Calculated properties

crystal	symmetry	system	method	remark	result
hydroxylated (001)-oriented monoclinic HfO2 with 7.6 bridging OH nm⁻², plus 0.9 adsorbed HCl nm⁻²	-	1.05 nm² surface cell	r2SCAN+rVV10	-	vacuum potential energy step change from the unmodified surface, relative to the deep-slab potential -0.02 eV
the aqueous cleavage of the Si-O bond of SiF3-OSiH3 (a cluster model of SiO2) by H3PO4	-	1 further explicit water, etchant at 1 mol/L, associative path	DLPNO-CCSD(T)/CBS//B3LYP-D4 plus ωB97M-V/SMD solvation	this method missed its lab check	G_rel of the reactant complex (RC) at 25 °C, with the infinitely separated reactants set to zero 28.5 kJ/mol; free energy of intermediate 1 (adduct) at 25 °C with respect to the separated reactants 26.1 kJ/mol; Gibbs free energy change ΔG on going from the separated reactants to the second TS (Si–O bond formation) at 25 °C 54.4 kJ/mol; G(INT2, adduct) − G(separated reactants) at 25 °C 46.5 kJ/mol; free energy of adduct intermediate IM3 with respect to the isolated reactants at 25 °C 47.5 kJ/mol; free energy of the H-transfer transition state TS4 relative to the isolated reactants at 25 °C 61.3 kJ/mol
tetragonal (P42/nmc) HfO2:Mg with Mg at a cation-site fraction of 6.25% and compensating V_O at an O-site fraction of 3.12%	-	on a (111) polar-phase template at -2% epitaxial strain, in its own energetically favored orientation, one Hf30Mg2O62 quasirandom configuration	r2SCAN+rVV10	not checked against measurements; the tetragonal cell is distorted, and is tetragonal only on average	average ion-clamped dielectric constant ε_∞ 4.52
diamond cubic Si	Fd-3m	Se on Si's site next to interstitial O, charge +1, spin 1/2, about Cs symmetry, nucleus: Si with 1 O at 1.60 Å, 2 Si at 2.32 Å and 1 Se at 2.44 Å, 4.09 Å from the atom with the most spin	r2SCAN on HSE06 geometries	probably depends on the cell's size	local spin population from Voronoi analysis 0.064 electrons
non-crystalline In-Zn oxide of metal composition In:Zn = 1:3	-	O atom (of those within 4 Å) whose 1s level changes most at interstitial H (charge -1)	HSE06 on r2SCAN geometries	such values missed their lab check; a learned potential made the glass; some sites may ionize in a larger cell; some sites aren't minima in HSE06; some sites include a lasting rearrangement of the glass; most sites probably have a lower form	¹⁷O NMR quadrupolar coupling magnitude abs(C_Q), averaged over 28 sites 2.79 MHz; unsigned ¹⁷O QCC (C_Q), min. over 28 sites 0.80 MHz; max abs(C_Q) of ¹⁷O over 28 sites 5.15 MHz; ¹⁷O NQCC (C_Q) magnitude scatter (1σ, N = 28 sites) 1.19 MHz; average absolute ¹⁷O quadrupole coupling constant C_Q for the 7 sites where O is bonded to 2 In and 2 Zn 2.03 MHz; average absolute ¹⁷O quadrupole coupling constant C_Q for the 13 sites where O is bonded to 1 In and 3 Zn 2.86 MHz
zinc blende SiGe	-	Ir(Si) defect, atomically ordered alloy, net magnetization 0 μB/cell (q = +1), 1 μB/cell (q = 0)	HSE06	from an extrapolated curve; such barriers missed their lab check, and real ones can be far lower	classical barrier for electron capture at charge state +1 (configuration-coordinate diagram) 0.45 eV
IGZO	P2/m	Re(Ga) defect, Ga and Zn ordered in rows, charge +2, spin 1, about Cs symmetry, nucleus: Ga with 4 O at 1.85 to 1.91 Å, 3.26 Å from the atom with the most spin	HSE06	-	⁶⁹Ga nuclear quadrupole coupling eQV_zz/h 11.6 MHz; electric field gradient asymmetry parameter 0.81; local spin population from Voronoi analysis 0.008 electrons; site-projected net spin of s character (PAW sphere) 0.004 electrons; p-orbital spin population in the atom's PAW sphere 0.004 electrons
non-crystalline Ga-Zn oxide of metal composition Ga:Zn = 1:1	-	Zn atom (neighbours O at 1.92, 1.99 and 2.04 Å; nearest metal Ga at 2.54 Å; 1.7 Å from the defect) at an O vacancy with one H 2.5 Å away (charge 0; as H on metal; the missing O was bonded to 1 Ga and 2 Zn; the metals nearest to the vacant site are Ga at 1.6 Å, Zn at 1.7 Å, Zn at 2.3 Å, Ga at 3.2 Å and Ga at 3.4 Å)	LAK on r2SCAN geometries	a learned potential made the glass; this form is never the stable one in HSE06	spin-up minus spin-down s-electron count in the atomic PAW sphere 0.084 electrons; p-orbital spin population in the atom's PAW sphere 0.077 electrons; d contribution to the atomic spin moment inside the PAW sphere 0.003 electrons
non-crystalline Ga-Zn oxide of metal composition Ga:Zn = 2:1	-	O atom (bonded to 2 Ga and 2 Zn; 3.15 Å from the defect) at an O vacancy (charge +2; the missing O was bonded to 2 Ga and 1 Zn; nearest metals Zn at 2.2 Å, Ga at 2.9 Å, Ga at 3.4 Å, Ga at 3.4 Å and Zn at 3.4 Å)	HSE06 on r2SCAN geometries	such values missed their lab check; a learned potential made the glass; includes a lasting rearrangement of the glass	¹⁷O quadrupolar coupling constant C_Q 2.82 MHz
bare Cu2O(111)	-	C atom (in C11H19O2; bonded to O and 2 C; one of 2 alike) of reacted 2,2,6,6-tetramethyl-3,5-heptanedione (enol) (split into C11H19O2 (on Cu) and H (on O)), coverage 0.81 per nm²	PBEsol ΔSCF on r2SCAN+rVV10 geometries	not checked against measurements; another termination may be more stable; the surface is metastable, as it has a lower form; includes a rearrangement of the slab; other products may be lower; less sure, as electrons probably drifted into a level that the hole pulls down	core-level C 1s binding-energy shift (relative to C bonded to O and 2 C in gaseous Hthd, a mean over 2 such atoms) -0.69 eV
uncovered Ta(110) surface	-	reaction Me* → CH2* + H* (ligand's decomposition on a metal; following CH4 → Me* + H), 1.23 nm² surface cell	r2SCAN+rVV10	-	E_ZPE(TS) − E_ZPE(initial state) -0.14 eV; ΔE_ZPE of the reaction -0.13 eV
amorphous In-Ga-Zn oxide (In:Ga:Zn = 3:1:1)	-	In atom (bonded to 6 O; to 5 O without the defect; 3.64 Å from the defect) at interstitial H (charge -1; as H on metal; nearest metals In at 1.8 Å, In at 2.2 Å, In at 2.8 Å, Ga at 3.6 Å and In at 3.6 Å)	r2SCAN	not checked against measurements; a learned potential made the glass; the structure isn't a minimum in HSE06; usually not the lowest form at this charge; includes a lasting rearrangement of the glass; without the cell's charged background, about 0.2 eV higher per unit of positive charge; with the core hole its sign may differ	initial-state contribution to the In 1s binding energy shift from the average over In atoms in the defect-free film -0.22 eV; In 1s BE shift (initial state only, same atom, defective minus pristine) -0.12 eV